First-principles data

Within LC-ωPBE-D3(BJ)/SMD//B3LYP-D4, Si(OSiH3)(CH3)2–OSiH3 + H3O⁺(aq) (Si–O acid hydrolysis, low-k OSG cluster model) (3 additional explicit water molecules, 1 M etchant, associative mechanism) (remark: this method missed its lab check; probably too high, as the hydronium must stay beside the bond) is found to have a Gibbs energy of the reactant complex relative to the separated reactants (25 °C) of 31.8 kJ/mol, a Gibbs energy of the first transition state relative to the separated reactants (Si-O forms and H transfer, 25 °C) of 88.2 kJ/mol, a Gibbs energy of the intermediate relative to the separated reactants (adduct, 25 °C) of 81.3 kJ/mol and a Gibbs energy of the product complex relative to the separated reactants (25 °C) of 54.5 kJ/mol.
the aqueous etch step in which H2O, aided by the H2PO4⁻ ion, breaks the Si-O bond of the SiO2 model cluster Si(OH)3-OSi(OH)3 (3 additional explicit water molecules, 1 M etchant, associative mechanism) was studied in r2SCAN-D4/SMD//B3LYP-D4 (remark: this method missed its lab check), where its Gibbs energy of the reactant complex relative to the separated reactants (25 °C) equals -27.7 kJ/mol, its Gibbs energy of the first transition state relative to the separated reactants (Si-O forms and H transfer, 25 °C) equals 41.2 kJ/mol, its Gibbs energy of the intermediate relative to the separated reactants (adduct, 25 °C) equals 34.8 kJ/mol, its Gibbs energy of the second transition state relative to the separated reactants (Si-O breaks and H transfer, 25 °C) equals 39.5 kJ/mol and its Gibbs energy of the product complex relative to the separated reactants (25 °C) equals -8.5 kJ/mol.
Within LC-ωPBE-D3(BJ)/SMD//B3LYP-D4, aqueous Si–O scission in a Si(OH)F2-OSiH3 cluster used to model SiO2 (H2O as the attacking species, ethylenediamine as the promoter) (3 additional explicit water molecules, 1 M etchant, associative mechanism) (remark: this method missed its lab check) is found to have a Gibbs energy of the reactant complex relative to the separated reactants (25 °C) of -20.0 kJ/mol, a Gibbs energy of the first transition state relative to the separated reactants (Si-O forms and H transfer, 25 °C) of 9.4 kJ/mol, a Gibbs energy of the intermediate relative to the separated reactants (adduct, 25 °C) of -14.7 kJ/mol, a Gibbs energy of the second transition state relative to the separated reactants (Si-O breaks, 25 °C) of 12.0 kJ/mol and a Gibbs energy of the product complex relative to the separated reactants (25 °C) of -24.0 kJ/mol.
Within ωB97M-V/C-PCM//B3LYP-D4, the aqueous cleavage of the Si-N bond of Si(NH2)-NH at a corner of the cage Si4(NH)6, whose other corners bear H (a cluster model of silicon nitride) by water (helped by H3PO4) (3 further explicit waters, etchant at 1 mol/L, associative path) (remark: this method missed its lab check) is found to have a Gibbs energy of the reactant complex relative to the separated reactants (25 °C) of 6.9 kJ/mol, a Gibbs energy of the first transition state relative to the separated reactants (Si-O forms, 25 °C) of 24.7 kJ/mol, a Gibbs energy of the intermediate relative to the separated reactants (adduct, 25 °C) of 15.8 kJ/mol, a Gibbs energy of the second transition state relative to the separated reactants (Si-N breaks and H transfer, 25 °C) of 18.0 kJ/mol and a Gibbs energy of the product complex relative to the separated reactants (25 °C) of -78.2 kJ/mol.
Within r2SCAN-D4/SMD//B3LYP-D4, the neutral hydrolysis of the Si–H bond of SiGe in aqueous media (cluster model: Si(GeH3)(SiH3)2–H) (3 additional explicit water molecules, pure water, associative mechanism) (remark: this method missed its lab check) is found to have a Gibbs energy of the reactant complex relative to the separated reactants (25 °C) of 23.2 kJ/mol, a Gibbs energy of the intermediate relative to the separated reactants (adduct, 25 °C) of 106.0 kJ/mol, a Gibbs energy of the second transition state relative to the separated reactants (Si-H breaks and 2 H transfers, 25 °C) of 118.5 kJ/mol and a Gibbs energy of the product complex relative to the separated reactants (25 °C) of -26.3 kJ/mol.
Within LC-ωPBE-D3(BJ)/SMD//B3LYP-D4, the aqueous cleavage of the Si-O bond of Si(CH3)3-OSiH3 (a cluster model of a low-k organosilicate) by water (helped by acetic acid) (3 further explicit waters, etchant at 1 mol/L, direct path with no adduct) (remark: this method missed its lab check) is found to have a Gibbs energy of the reactant complex relative to the separated reactants (25 °C) of 22.5 kJ/mol, a Gibbs energy of the transition state relative to the separated reactants (Si-O forms, Si-O breaks and H transfer, 25 °C) of 101.7 kJ/mol and a Gibbs energy of the product complex relative to the separated reactants (25 °C) of 36.1 kJ/mol.
HF-induced Si–Si bond scission in the silicon model cluster Si(SiH3)2(OH)–SiH3 in the aqueous phase (no further explicit waters, etchant at 1 mol/L, direct path with no adduct) was studied in PBE0-D3(BJ)/SMD//B3LYP-D4 (remark: this method missed its lab check), where its Gibbs energy of the reactant complex relative to the separated reactants (25 °C) equals 1.9 kJ/mol, its Gibbs energy of the transition state relative to the separated reactants (Si-F forms, Si-Si breaks and H transfer, 25 °C) equals 162.9 kJ/mol and its Gibbs energy of the product complex relative to the separated reactants (25 °C) equals -83.4 kJ/mol.
the aqueous-phase reaction of the F⁻ ion with the hydrogen-terminated Si10 cage that cleaves the SiH(OH)-Si bond at an edge site representing the (100) surface (3 additional explicit water molecules, 1 M etchant, associative mechanism) was studied in PBE0-D3(BJ)/SMD//B3LYP-D4 (remark: this method missed its lab check), where its Gibbs energy of the reactant complex relative to the separated reactants (25 °C) equals 14.9 kJ/mol, its Gibbs energy of the first transition state relative to the separated reactants (Si-F forms, 25 °C) equals 57.1 kJ/mol, its Gibbs energy of the first intermediate relative to the separated reactants (adduct, 25 °C) equals 30.2 kJ/mol, its Gibbs energy of the second intermediate relative to the separated reactants (with the bond broken and a new group on the center, 25 °C) equals 38.7 kJ/mol, its Gibbs energy of the third transition state relative to the separated reactants (H transfer, 25 °C) equals 45.3 kJ/mol and its Gibbs energy of the product complex relative to the separated reactants (25 °C) equals -20.8 kJ/mol.
the aqueous oxidation of the Si-Si bond of SiF-Si at a corner of a ten-atom cage cut from silicon and capped with H, as on a (111) face (a cluster model of silicon) by H2O2 (3 extra explicit H2O, [etchant] = 1 M, multistep oxidation pathway) was studied in ωB97M-V/C-PCM//B3LYP-D4 (remark: this method missed its lab check), where its Gibbs energy of the reactant complex relative to the separated reactants (25 °C) equals 35.5 kJ/mol, its Gibbs energy of the intermediate relative to the separated reactants (adduct, 25 °C) equals 86.7 kJ/mol, its Gibbs energy of the second transition state relative to the separated reactants (Si-O forms, Si-Si breaks, O-O breaks and 2 H transfers, 25 °C) equals 96.6 kJ/mol and its Gibbs energy of the product complex relative to the separated reactants (25 °C) equals -472.7 kJ/mol.
the aqueous reaction of water with Si(NH2)2F-NHSiH3 (a model cluster for silicon nitride) that breaks the Si–N bond with the help of H2PO4⁻ (3 additional explicit water molecules, 1 M etchant, associative mechanism) was studied in ωB97M-V/SMD//B3LYP-D4 (remark: this method missed its lab check), where its Gibbs energy of the reactant complex relative to the separated reactants (25 °C) equals 14.6 kJ/mol, its Gibbs energy of the first transition state relative to the separated reactants (Si-O forms, 25 °C) equals 37.9 kJ/mol, its Gibbs energy of the first intermediate relative to the separated reactants (adduct, 25 °C) equals 24.5 kJ/mol, its Gibbs energy of the second intermediate relative to the separated reactants (adduct, 25 °C) equals 14.2 kJ/mol, its Gibbs energy of the third intermediate relative to the separated reactants (adduct, 25 °C) equals -30.8 kJ/mol and its Gibbs energy of the fourth transition state relative to the separated reactants (H transfer, 25 °C) equals -23.2 kJ/mol.
Within PBE0-D3(BJ)/SMD//B3LYP-D4, the reaction in water in which H2O2, acting with the F⁻ anion, oxidizes the Si–Ge bond of SiH2(GeH3)-GeH3 (a molecular model of SiGe) (1 mol dm⁻³ preassociated etchant, 3 further water molecules treated explicitly, oxidation in more than one elementary step) (remark: this method missed its lab check) is found to have a Gibbs energy of the reactant complex relative to the separated reactants (25 °C) of 20.5 kJ/mol, a Gibbs energy of the first transition state relative to the separated reactants (Si-O forms and H transfer, 25 °C) of 71.2 kJ/mol, a Gibbs energy of the intermediate relative to the separated reactants (adduct, 25 °C) of 69.5 kJ/mol, a Gibbs energy of the second transition state relative to the separated reactants (Ge-O forms, Si-Ge breaks, O-O breaks and H transfer, 25 °C) of 94.0 kJ/mol and a Gibbs energy of the product complex relative to the separated reactants (25 °C) of -382.3 kJ/mol.
the aqueous Ti(OH)2F-OTi(OH)3 + HF + H3O⁺ reaction (Ti–O cleavage, TiO2 cluster model) (explicit solvation by 3 extra waters, 1 molar etchant in preassociated form, bond from metal to entering group formed first) was studied in LC-ωPBE-D3(BJ)/SMD//B3LYP-D4 (remark: this method missed its lab check; includes the metal's uptake of water; the metal may hold too few waters; forms with a further bridge, which can be much lower, were left out), where its Gibbs energy of the reactant complex relative to the separated reactants (25 °C) equals -0.3 kJ/mol, its Gibbs energy of the first intermediate relative to the separated reactants (with the bond whole and a new group other than water on the metal, 25 °C) equals -63.8 kJ/mol, its Gibbs energy of the second transition state relative to the separated reactants (H transfer, 25 °C) equals -29.7 kJ/mol, its Gibbs energy of the second intermediate relative to the separated reactants (with the bond whole and a new group other than water on the metal, 25 °C) equals -42.4 kJ/mol, its Gibbs energy of the third transition state relative to the separated reactants (Ti-O breaks, 25 °C) equals -7.7 kJ/mol and its Gibbs energy of the product complex relative to the separated reactants (25 °C) equals -27.1 kJ/mol.
the wet-etch step in which aqueous HF cleaves the Si-Si bond of the SiH(GeH3)2-SiH3 cluster representing SiGe (1 M etchant, +3 explicit H2O, direct reaction, no adduct formed) was studied in ωB97M-V/SMD//B3LYP-D4 (remark: this method missed its lab check), where its Gibbs energy of the reactant complex relative to the separated reactants (25 °C) equals 29.6 kJ/mol, its Gibbs energy of the transition state relative to the separated reactants (Si-F forms, Si-Si breaks and 3 H transfers, 25 °C) equals 119.0 kJ/mol and its Gibbs energy of the product complex relative to the separated reactants (25 °C) equals -43.9 kJ/mol.
Within r2SCAN-D4/SMD//B3LYP-D4, the aqueous cleavage of the In-O bond of In(OH)2(H2O)-OZn(OH)(H2O)2 (a cluster model of an oxide of In, Ga, Zn or Sn, such as IGZO or ITO) by F⁻ (3 further explicit waters, etchant at 1 mol/L, a path on which the metal first binds the new group) (remark: this method missed its lab check; includes the metal's uptake of water; the metal may hold too few waters; forms with a further bridge, which can be much lower, were left out) is found to have a Gibbs energy of the reactant complex relative to the separated reactants (25 °C) of -15.8 kJ/mol, a Gibbs energy of the first transition state relative to the separated reactants (In-F forms, 25 °C) of 11.3 kJ/mol, a Gibbs energy of the intermediate relative to the separated reactants (with the bond whole and a new group other than water on the metal, 25 °C) of -18.1 kJ/mol, a Gibbs energy of the second transition state relative to the separated reactants (In-O breaks, 25 °C) of 20.3 kJ/mol and a Gibbs energy of the product complex relative to the separated reactants (25 °C) of -10.8 kJ/mol.
Ga–P bond scission in Ga(OH)2(H2O)-PH2, a molecular model of GaP, via acidic hydrolysis with H3O⁺ in water (hydrolytic pathway, 1 M etchant, 2 added explicit waters) was studied in LC-ωPBE-D3(BJ)/SMD//B3LYP-D4 (remark: this method missed its lab check; includes the metal's uptake of water; the metal may hold too few waters), where its Gibbs energy of the reactant complex relative to the separated reactants (25 °C) equals -25.2 kJ/mol, its Gibbs energy of the first transition state relative to the separated reactants (3 H transfers, 25 °C) equals 30.3 kJ/mol and its Gibbs energy of the product complex relative to the separated reactants (25 °C) equals -21.3 kJ/mol.
Within ωB97M-V/C-PCM//B3LYP-D4, the aqueous cleavage of the Si-O bond of Si(OCH3)2(CH2OC(O)(CH2CH2CH3))-OCH3 by OH⁻ (3 additional explicit water molecules, 1 M etchant, associative mechanism) (remark: this method missed its lab check) is found to have a Gibbs energy of the reactant complex relative to the separated reactants (25 °C) of 37.7 kJ/mol, a Gibbs energy of the first transition state relative to the separated reactants (Si-O forms and H transfer, 25 °C) of 60.8 kJ/mol, a Gibbs energy of the intermediate relative to the separated reactants (adduct, 25 °C) of 12.8 kJ/mol, a Gibbs energy of the second transition state relative to the separated reactants (Si-O breaks and H transfer, 25 °C) of 36.2 kJ/mol and a Gibbs energy of the product complex relative to the separated reactants (25 °C) of -16.7 kJ/mol.
Within ωB97M-V/SMD//B3LYP-D4, the aqueous cleavage of the Hf-O bond of Hf(OH)3-OAl(OH)2(H2O) (a cluster model of doped or mixed HfO2) by acid hydrolysis with H3O⁺ (hydrolytic pathway, 1 M etchant, 3 added explicit waters) (remark: this method missed its lab check; includes the metal's uptake of water; the metal may hold too few waters; forms with a further bridge, which can be much lower, were left out) is found to have a Gibbs energy of the reactant complex relative to the separated reactants (25 °C) of -92.8 kJ/mol, a Gibbs energy of the transition state relative to the separated reactants (Hf-O breaks, 25 °C) of -48.7 kJ/mol and a Gibbs energy of the product complex relative to the separated reactants (25 °C) of -78.3 kJ/mol.
the aqueous cleavage of the Si-O bond of Si(OH)F2-OH by OH⁻ (3 additional explicit water molecules, 1 M etchant, associative mechanism) was studied in DLPNO-CCSD(T)/CBS//B3LYP-D4 plus ωB97M-V/SMD solvation (remark: this method missed its lab check), where its Gibbs energy of the reactant complex relative to the separated reactants (25 °C) equals -35.0 kJ/mol, its Gibbs energy of the first transition state relative to the separated reactants (Si-O forms and H transfer, 25 °C) equals 24.5 kJ/mol, its Gibbs energy of the intermediate relative to the separated reactants (adduct, 25 °C) equals -54.6 kJ/mol, its Gibbs energy of the second transition state relative to the separated reactants (Si-O breaks and 2 H transfers, 25 °C) equals 23.4 kJ/mol and its Gibbs energy of the product complex relative to the separated reactants (25 °C) equals -54.5 kJ/mol.
Within DLPNO-CCSD(T)/CBS//B3LYP-D4 plus ωB97M-V/SMD solvation, the aqueous oxidation of the Si-Ge bond of Si(GeH3)(OH)2-GeH3 (a cluster model of SiGe) by HO2⁻ (3 further explicit waters, etchant at 1 mol/L, multistep oxidation) (remark: this method missed its lab check) is found to have a Gibbs energy of the reactant complex relative to the separated reactants (25 °C) of -19.4 kJ/mol, a Gibbs energy of the first transition state relative to the separated reactants (Si-O forms, 25 °C) of 21.4 kJ/mol, a Gibbs energy of the intermediate relative to the separated reactants (adduct, 25 °C) of -7.7 kJ/mol, a Gibbs energy of the second transition state relative to the separated reactants (Ge-O forms, Si-Ge breaks, O-O breaks and H transfer, 25 °C) of 0.5 kJ/mol and a Gibbs energy of the product complex relative to the separated reactants (25 °C) of -480.4 kJ/mol.
the aqueous-phase HCl attack that cleaves the Ga–O bond of the Ga-silicate model cluster Ga(OH)2(H2O)-OSi(OH)3 (explicit solvation by 3 extra waters, 1 molar etchant in preassociated form, bond from metal to entering group formed first) was studied in PBE0-D3(BJ)/SMD//B3LYP-D4 (remark: this method missed its lab check; includes the metal's uptake of water; the metal may hold too few waters; forms with a further bridge, which can be much lower, were left out), where its Gibbs energy of the reactant complex relative to the separated reactants (25 °C) equals -34.2 kJ/mol, its Gibbs energy of the first transition state relative to the separated reactants (Ga-Cl forms, 25 °C) equals -23.4 kJ/mol, its Gibbs energy of the first intermediate relative to the separated reactants (with the bond whole and a new group other than water on the metal, 25 °C) equals -55.2 kJ/mol, its Gibbs energy of the second intermediate relative to the separated reactants (with the bond whole and a new group other than water on the metal, 25 °C) equals -32.8 kJ/mol, its Gibbs energy of the third transition state relative to the separated reactants (Ga-O breaks, 25 °C) equals -20.8 kJ/mol and its Gibbs energy of the product complex relative to the separated reactants (25 °C) equals -45.3 kJ/mol.
the aqueous cleavage of the Si-O bond of SiF3-OPO(OH)2 (a cluster model of phosphosilicate glass) by OH⁻ (3 further explicit waters, etchant at 1 mol/L, associative path) was studied in LC-ωPBE-D3(BJ)/SMD//B3LYP-D4 (remark: this method missed its lab check), where its Gibbs energy of the reactant complex relative to the separated reactants (25 °C) equals -86.9 kJ/mol, its Gibbs energy of the first transition state relative to the separated reactants (Si-O forms and H transfer, 25 °C) equals -80.7 kJ/mol, its Gibbs energy of the intermediate relative to the separated reactants (adduct, 25 °C) equals -131.7 kJ/mol, its Gibbs energy of the second transition state relative to the separated reactants (Si-O breaks, 25 °C) equals -99.0 kJ/mol and its Gibbs energy of the product complex relative to the separated reactants (25 °C) equals -129.4 kJ/mol.
the zirconium silicate model compound Si(OH)3-OZr(OH)3 undergoing Si–O cleavage by H3PO4 in aqueous medium (3 additional explicit water molecules, 1 M etchant, associative mechanism) was studied in LC-ωPBE-D3(BJ)/SMD//B3LYP-D4 (remark: this method missed its lab check; includes the metal's uptake of water; the metal may hold too few waters; forms with a further bridge, which can be much lower, were left out), where its Gibbs energy of the reactant complex relative to the separated reactants (25 °C) equals -59.0 kJ/mol, its Gibbs energy of the first transition state relative to the separated reactants (Si-O forms, 25 °C) equals -3.0 kJ/mol, its Gibbs energy of the intermediate relative to the separated reactants (adduct, 25 °C) equals -7.8 kJ/mol, its Gibbs energy of the second transition state relative to the separated reactants (Si-O breaks, 25 °C) equals 10.5 kJ/mol and its Gibbs energy of the product complex relative to the separated reactants (25 °C) equals -19.9 kJ/mol.
Within PBE0-D3(BJ)/SMD//B3LYP-D4, the aqueous cleavage of the Sn-O bond of Sn(OH)3-OSn(OH)3 (a cluster model of SnO2) by HF (no further explicit waters, etchant at 1 mol/L, a path on which the metal first binds the new group) (remark: this method missed its lab check; includes the metal's uptake of water; the metal may hold too few waters; forms with a further bridge, which can be much lower, were left out) is found to have a Gibbs energy of the reactant complex relative to the separated reactants (25 °C) of -5.3 kJ/mol, a Gibbs energy of the first intermediate relative to the separated reactants (with the bond whole and a new group other than water on the metal, 25 °C) of -48.5 kJ/mol, a Gibbs energy of the second transition state relative to the separated reactants (H transfer, 25 °C) of 11.3 kJ/mol, a Gibbs energy of the second intermediate relative to the separated reactants (with the bond whole and a new group other than water on the metal, 25 °C) of -44.1 kJ/mol, a Gibbs energy of the third transition state relative to the separated reactants (Sn-O breaks, 25 °C) of -3.6 kJ/mol and a Gibbs energy of the product complex relative to the separated reactants (25 °C) of -11.2 kJ/mol.
the Si-N cleavage reaction in the SiN_x wet etch by aqueous H2SO4 (model cluster Si(NH2)3-N(SiH3)2) (explicit solvation by 3 extra waters, 1 molar etchant in preassociated form, associative channel) was studied in r2SCAN-D4/SMD//B3LYP-D4 (remark: this method missed its lab check), where its Gibbs energy of the reactant complex relative to the separated reactants (25 °C) equals -33.9 kJ/mol, its Gibbs energy of the first transition state relative to the separated reactants (Si-O forms, 25 °C) equals -15.3 kJ/mol, its Gibbs energy of the first intermediate relative to the separated reactants (adduct, 25 °C) equals -46.3 kJ/mol, its Gibbs energy of the second intermediate relative to the separated reactants (adduct, 25 °C) equals -94.2 kJ/mol, its Gibbs energy of the third transition state relative to the separated reactants (H transfer, 25 °C) equals -98.0 kJ/mol and its Gibbs energy of the third intermediate relative to the separated reactants (adduct, 25 °C) equals -94.4 kJ/mol.
the wet-etch step in which HF in water breaks the Zr-O bond of the ZrO2 cluster model Zr(OH)2F-OZr(OH)3 (3 additional explicit water molecules, 1 M etchant, pathway in which the metal first binds the incoming group) was studied in r2SCAN-D4/SMD//B3LYP-D4 (remark: this method missed its lab check; includes the metal's uptake of water; the metal may hold too few waters; forms with a further bridge, which can be much lower, were left out), where its Gibbs energy of the reactant complex relative to the separated reactants (25 °C) equals -69.4 kJ/mol, its Gibbs energy of the first transition state relative to the separated reactants (Zr-F forms and H transfer, 25 °C) equals -36.4 kJ/mol, its Gibbs energy of the intermediate relative to the separated reactants (with the bond whole and a new group other than water on the metal, 25 °C) equals -87.9 kJ/mol, its Gibbs energy of the second transition state relative to the separated reactants (Zr-O breaks, 25 °C) equals -78.4 kJ/mol and its Gibbs energy of the product complex relative to the separated reactants (25 °C) equals -92.7 kJ/mol.
the aqueous oxidation of the Si-Si bond of SiH2(OH)-Si(SiH3)(GeH3)2 (a cluster model of SiGe) by HO2⁻ (3 extra explicit H2O, [etchant] = 1 M, multistep oxidation pathway) was studied in ωB97M-V/SMD//B3LYP-D4 (remark: this method missed its lab check), where its Gibbs energy of the reactant complex relative to the separated reactants (25 °C) equals -5.8 kJ/mol, its Gibbs energy of the first transition state relative to the separated reactants (Si-O forms, 25 °C) equals 21.1 kJ/mol, its Gibbs energy of the intermediate relative to the separated reactants (adduct, 25 °C) equals -4.8 kJ/mol, its Gibbs energy of the second transition state relative to the separated reactants (Si-O forms, Si-Si breaks, O-O breaks and H transfer, 25 °C) equals 22.1 kJ/mol and its Gibbs energy of the product complex relative to the separated reactants (25 °C) equals -514.4 kJ/mol.
the Si(NH2)-NH + HF2⁻ reaction (aq, Si–N cleavage, corner site of the Si4(NH)6 cage model of silicon nitride, other corners bearing H) (3 additional explicit water molecules, 1 M etchant, associative mechanism) was studied in PBE0-D3(BJ)/SMD//B3LYP-D4 (remark: this method missed its lab check), where its Gibbs energy of the reactant complex relative to the separated reactants (25 °C) equals 15.9 kJ/mol, its Gibbs energy of the first transition state relative to the separated reactants (Si-F forms, 25 °C) equals 42.6 kJ/mol, its Gibbs energy of the first intermediate relative to the separated reactants (adduct, 25 °C) equals -13.4 kJ/mol, its Gibbs energy of the second intermediate relative to the separated reactants (adduct, 25 °C) equals -12.9 kJ/mol and its Gibbs energy of the product complex relative to the separated reactants (25 °C) equals -81.6 kJ/mol.
Within r2SCAN-D4/SMD//B3LYP-D4, the breaking of the Y-O bond in a cluster model of Y2O3, YF2(H2O)-OY(OH)2(H2O), on reaction with F⁻ in the aqueous phase (3 additional explicit water molecules, 1 M etchant, pathway in which the metal first binds the incoming group) (remark: this method missed its lab check; includes the metal's uptake of water; the metal may hold too few waters; forms with a further bridge, which can be much lower, were left out) is found to have a Gibbs energy of the reactant complex relative to the separated reactants (25 °C) of -70.8 kJ/mol, a Gibbs energy of the first transition state relative to the separated reactants (Y-F forms, 25 °C) of -48.6 kJ/mol, a Gibbs energy of the first intermediate relative to the separated reactants (with the bond whole and a new group other than water on the metal, 25 °C) of -87.0 kJ/mol, a Gibbs energy of the second transition state relative to the separated reactants (2 H transfers, 25 °C) of -56.7 kJ/mol, a Gibbs energy of the second intermediate relative to the separated reactants (with the bond whole and a new group other than water on the metal, 25 °C) of -52.2 kJ/mol and a Gibbs energy of the third transition state relative to the separated reactants (Y-O breaks, 25 °C) of -46.7 kJ/mol.
Si-F hydrolysis of SiH2(SiH3)-F by H2O (halogen-etched Si cluster model, aqueous) (3 additional explicit water molecules, pure water, associative mechanism) was studied in PBE0-D3(BJ)/SMD//B3LYP-D4 (remark: this method missed its lab check), where its Gibbs energy of the reactant complex relative to the separated reactants (25 °C) equals 19.5 kJ/mol, its Gibbs energy of the first intermediate relative to the separated reactants (adduct, 25 °C) equals 18.0 kJ/mol, its Gibbs energy of the second intermediate relative to the separated reactants (adduct, 25 °C) equals 59.0 kJ/mol and its Gibbs energy of the product complex relative to the separated reactants (25 °C) equals 21.8 kJ/mol.
the aqueous cleavage of the Si-F bond of Si(OH)3-F by H3PO4 (3 further explicit waters, etchant at 1 mol/L, associative path) was studied in ωB97M-V/SMD//B3LYP-D4 (remark: this method missed its lab check), where its Gibbs energy of the reactant complex relative to the separated reactants (25 °C) equals 15.3 kJ/mol, its Gibbs energy of the first transition state relative to the separated reactants (Si-O forms, 25 °C) equals 34.9 kJ/mol, its Gibbs energy of the intermediate relative to the separated reactants (adduct, 25 °C) equals 30.0 kJ/mol, its Gibbs energy of the second transition state relative to the separated reactants (Si-F breaks and H transfer, 25 °C) equals 69.5 kJ/mol and its Gibbs energy of the product complex relative to the separated reactants (25 °C) equals 36.6 kJ/mol.
Within PBE0-D3(BJ)/SMD//B3LYP-D4, the aqueous cleavage of the Ge-Ge bond of Ge(GeH3)(OH)2-GeH3 (a cluster model of germanium) by NH3 (3 further explicit waters, etchant at 1 mol/L, direct path with no adduct) (remark: this method missed its lab check) is found to have a Gibbs energy of the reactant complex relative to the separated reactants (25 °C) of 14.9 kJ/mol, a Gibbs energy of the first transition state relative to the separated reactants (Ge-N forms and Ge-Ge breaks, 25 °C) of 119.4 kJ/mol, a Gibbs energy of the intermediate relative to the separated reactants (with the bond broken and a new group on the center, 25 °C) of 112.6 kJ/mol, a Gibbs energy of the second transition state relative to the separated reactants (H transfer, 25 °C) of 122.7 kJ/mol and a Gibbs energy of the product complex relative to the separated reactants (25 °C) of 37.5 kJ/mol.
Within ωB97M-V/SMD//B3LYP-D4, the rupture of the Sn–N linkage of Sn(OH)3-NHSn(OH)3, a molecular model of the oxidised tin nitride surface, by the F⁻ anion in aqueous medium (3 additional explicit water molecules, 1 M etchant, pathway in which the metal first binds the incoming group) (remark: this method missed its lab check; includes the metal's uptake of water; the metal may hold too few waters; forms with a further bridge, which can be much lower, were left out) is found to have a Gibbs energy of the reactant complex relative to the separated reactants (25 °C) of -84.4 kJ/mol, a Gibbs energy of the first transition state relative to the separated reactants (Sn-F forms, 25 °C) of -68.5 kJ/mol, a Gibbs energy of the intermediate relative to the separated reactants (with the bond whole and a new group other than water on the metal, 25 °C) of -126.0 kJ/mol, a Gibbs energy of the second transition state relative to the separated reactants (Sn-N breaks, 25 °C) of -54.2 kJ/mol and a Gibbs energy of the product complex relative to the separated reactants (25 °C) of -119.3 kJ/mol.